compound, symmetry, method, average volume per atom [A^3/atom]
monoclinic Pb3S2Se, No. 8, PBE, 28.2